Calculated properties

| Crystal | Case | Method | Remark | Result |
|---|---|---|---|---|
| (CH3)2NNH2* → CH3N(CH2)NH2* + H* on Ru(0001) with 1.3 hfac ligands per nm² preadsorbed | 1.59 nm² cell, hfac: hexafluoroacetylacetonate | rev-vdW-DF2 | this method missed its lab check on clean surfaces' barriers; any barrier to entering the layer is left out | transition-state level on the energy profile, with the gas-phase reactant as zero -1.93 eV |
| reaction MoH2Cp2* → MoH2(Cp)* + (Cp)* on Mo(110) precovered with 11.4 NH per nm² | 1.75 nm² of surface per periodic cell | RPBE//rev-vdW-DF2 | - | transition-state level on the energy profile, with the gas-phase reactant as zero 3.02 eV |
| reaction Ni(CO)4* → Ni(CO)3* + CO* on Ni-terminated δ-Ni2Si(100) (axes b < a < c) precovered with 3.8 CO per nm² | 1.05 nm² of surface per periodic cell | rev-vdW-DF2 | this method missed its lab check on clean surfaces' barriers; the layer rearranges into a higher form than its reference, and a lower one may exist; only an estimate, as no saddle converged | transition-state level on the energy profile, with the gas-phase reactant as zero -1.62 eV |
| reaction (CH3)2NNH2* → N(CH3)2* + NH2* on Rh(111) precovered with 1.3 hfac per nm² | 1.57 nm² cell, hfac: hexafluoroacetylacetonate | RPBE//rev-vdW-DF2 | any barrier to entering the layer is left out | transition-state level on the energy profile, with the gas-phase reactant as zero -0.24 eV |
| reaction Co(iPr-amd)2* → Co(CH3CH(CH3)NC(CH2)NCH(CH3)CH3)(iPr-amd)* + H* on Si-terminated CoSi2(111) precovered with 16.1 Si per nm² | 1.49 nm² cell, iPr-amd: N,N'-diisopropylacetamidinate | RPBE//rev-vdW-DF2 | may be bound too weakly, as this method favours another spin | transition-state level on the energy profile, with the gas-phase reactant as zero 1.80 eV |
| the reaction Al(C2H5)3* → Al(C2H5)2* + C2H5* on Al-terminated Al3Ti(110) precovered with 2.9 CH3CH(CH3)O per nm² | 1.4 nm² cell | rev-vdW-DF2 | this method missed its lab check on clean surfaces' barriers; the layer rearranges into a lower form than its reference; any barrier to entering the layer is left out | transition-state level on the energy profile, with the gas-phase reactant as zero -0.76 eV |
| reaction SiH3N(CH3)2* → N(CH3)2* + SiH3* on Si-terminated NbSi2(10-12) whose surface already holds 3.9 CH3O per nm² | 1.53 nm² of surface per periodic cell | rev-vdW-DF2 | this method missed its lab check on clean surfaces' barriers; only an estimate, as no saddle converged; further bonds break past the saddle | transition-state level on the energy profile, with the gas-phase reactant as zero -1.05 eV; change in transition-state energy from the clean surface, with both energies relative to the gas 0.35 eV |
| the reaction CO2* → CO* + O* on Si-terminated Mo3Si(110) precovered with 17.0 O per nm² | 1.35 nm² cell | r²SCAN+rVV10//rev-vdW-DF2 | the same calculation in rev-vdW-DF2 missed its lab check on clean surfaces' barriers; the layer has a lower arrangement that the search missed; the surface itself rearranges; counts from the reactant's rearranged layer; the top may be too high, as its layer is in a higher form than the reactant's; the search may have missed a lower arrangement of the layer; may include a further rebuilding of the surface | transition-state level on the energy profile, with the gas-phase reactant as zero 1.41 eV |
| splitting of surface-bound Ni(CH2CHCH2)2 into surface-bound Ni(CH2CHCH2)(CH2CHCH) and H on the Ni/Si-terminated (111) face of NiSi already carrying 7.8 adsorbed nickel atoms per square nanometer | 1.16 nm² of surface per periodic cell | RPBE//rev-vdW-DF2 | the barrier may be far too high, as the path may not begin at the reactant's lowest pose; a lower path, on which other bonds change too, may exist | transition-state level on the energy profile, with the gas-phase reactant as zero -0.98 eV |
| reaction Mo(C6H6)2* → Mo(cyclo[CCHCHCHCHCH])(C6H6)* + H* on Si-terminated tetragonal MoSi2(112) precovered with 6.1 Cl per nm² | 1.65 nm² of surface per periodic cell | optB88-vdW//rev-vdW-DF2 | the same calculation in rev-vdW-DF2 missed its lab check on clean surfaces' barriers; the surface itself rearranges; the layer rearranges into a higher form than its reference, and a lower one may exist; the search may have missed a lower arrangement of the layer; may include a further rebuilding of the surface; any barrier to entering the layer is left out; only an estimate, as no saddle converged | transition-state level on the energy profile, with the gas-phase reactant as zero -0.22 eV |
| reaction Rh(CH2CHCH2)(CO)2* → Rh(CO)2* + CH2CHCH2* on Si-terminated MnP-type RhSi(011) (axes b < a < c) precovered with 20.2 Rh per nm² | 1.58 nm² of surface per periodic cell | RPBE//rev-vdW-DF2 | the surface itself rearranges; the top lies below the separated reactants or products | transition-state level on the energy profile, with the gas-phase reactant as zero -2.59 eV; change in transition-state energy from the clean surface, with both energies relative to the gas -1.41 eV |
| reaction H2* → 2 H* on Si-terminated C54-TiSi2(111) precovered with 10.3 Cl per nm² | 1.36 nm² of surface per periodic cell | optB88-vdW//rev-vdW-DF2 | the same calculation in rev-vdW-DF2 missed its lab check on clean surfaces' barriers; the layer has a lower arrangement that the search missed; the barrier may be far too high, as the path may not begin at the reactant's lowest pose; the surface itself rearranges; counts from the reactant's rearranged layer; the top may be too high, as its layer is in a higher form than the reactant's; may include a further rebuilding of the surface | transition-state level on the energy profile, with the gas-phase reactant as zero 0.39 eV; change in transition-state energy from the clean surface, with both energies relative to the gas 0.14 eV |